monoclinic Mn5O8 (C2/m); r2SCAN+U; bulk-to-shear modulus ratio: 2.60; longitudinal sound velocity vL: 6.97 km s⁻¹; S-wave velocity VS: 3.52 km s⁻¹; mean sound speed: 3.94 km s⁻¹; TD: 536 K; amorphous limit of the lattice thermal conductivity: 1.6 W/mK
monoclinic lithium tetrabromogallate (LiGaBr4) (P21/c); r2SCAN+rVV10; bulk-to-shear modulus ratio: 1.60; longitudinal sound velocity vL: 2.56 km s⁻¹; S-wave velocity VS: 1.49 km s⁻¹; mean sound speed: 1.65 km s⁻¹; TD: 162 K; amorphous limit of the lattice thermal conductivity: 0.34 W/mK
orthorhombic Y2AsO (Pmmn); r2SCAN (remark: metallic, and in good metals electrons carry most of the heat); bulk-to-shear modulus ratio: 1.80; longitudinal sound velocity vL: 5.47 km s⁻¹; S-wave velocity VS: 3.09 km s⁻¹; mean sound speed: 3.44 km s⁻¹; TD: 371 K; amorphous limit of the lattice thermal conductivity: 0.85 W/mK
triclinic Ir6RuFe2 (P-1); r2SCAN (remark: metallic, and in good metals electrons carry most of the heat); bulk-to-shear modulus ratio: 1.97; longitudinal sound velocity vL: 5.28 km s⁻¹; S-wave velocity VS: 2.91 km s⁻¹; mean sound speed: 3.24 km s⁻¹; TD: 403 K; amorphous limit of the lattice thermal conductivity: 1.1 W/mK
triclinic Fe3Ca3N5 (P-1); r2SCAN; bulk-to-shear modulus ratio: 2.16; longitudinal sound velocity vL: 6.61 km s⁻¹; S-wave velocity VS: 3.54 km s⁻¹; mean sound speed: 3.95 km s⁻¹; TD: 497 K; amorphous limit of the lattice thermal conductivity: 1.4 W/mK
monoclinic Na2ZnPO5H (P21/c); r2SCAN; bulk-to-shear modulus ratio: 2.27; longitudinal sound velocity vL: 5.33 km s⁻¹; S-wave velocity VS: 2.81 km s⁻¹; mean sound speed: 3.14 km s⁻¹; TD: 411 K; amorphous limit of the lattice thermal conductivity: 1.2 W/mK
tetragonal ZnNi3Hf2 (P4mm); r2SCAN (remark: metallic, and in good metals electrons carry most of the heat); bulk-to-shear modulus ratio: 2.76; longitudinal sound velocity vL: 4.53 km s⁻¹; S-wave velocity VS: 2.24 km s⁻¹; mean sound speed: 2.52 km s⁻¹; TD: 307 K; amorphous limit of the lattice thermal conductivity: 0.84 W/mK
trigonal magnesium dibromide (MgBr2) (P-3m1); r2SCAN+rVV10; bulk-to-shear modulus ratio: 1.72; longitudinal sound velocity vL: 3.14 km s⁻¹; S-wave velocity VS: 1.80 km s⁻¹; mean sound speed: 2.00 km s⁻¹; TD: 199 K; amorphous limit of the lattice thermal conductivity: 0.42 W/mK
monoclinic RhCa2SrO6 (P21/c); r2SCAN; bulk-to-shear modulus ratio: 2.05; longitudinal sound velocity vL: 6.24 km s⁻¹; S-wave velocity VS: 3.40 km s⁻¹; mean sound speed: 3.79 km s⁻¹; TD: 473 K; amorphous limit of the lattice thermal conductivity: 1.3 W/mK
HgZnSeS (R3m); r2SCAN+rVV10; bulk-to-shear modulus ratio: 3.28; longitudinal sound velocity vL: 3.72 km s⁻¹; S-wave velocity VS: 1.73 km s⁻¹; mean sound speed: 1.95 km s⁻¹; TD: 202 K; amorphous limit of the lattice thermal conductivity: 0.48 W/mK
cubic GaCo6Sc12 (Im-3); r2SCAN (remark: metallic, and in good metals electrons carry most of the heat); bulk-to-shear modulus ratio: 1.87; longitudinal sound velocity vL: 5.39 km s⁻¹; S-wave velocity VS: 3.01 km s⁻¹; mean sound speed: 3.35 km s⁻¹; TD: 376 K; amorphous limit of the lattice thermal conductivity: 0.90 W/mK
tetragonal PtVZr2N (P4/mmm); r2SCAN (remark: metallic, and in good metals electrons carry most of the heat); bulk-to-shear modulus ratio: 1.86; longitudinal sound velocity vL: 5.92 km s⁻¹; S-wave velocity VS: 3.31 km s⁻¹; mean sound speed: 3.69 km s⁻¹; TD: 439 K; amorphous limit of the lattice thermal conductivity: 1.1 W/mK